Computed values

Crystal & Symmetry & Method & Specific surface energy [J/m^2] \\
\hline
InLiS₄Zn₂(102) surface & I4̄ & r2SCAN+rVV10 & 0.70 \\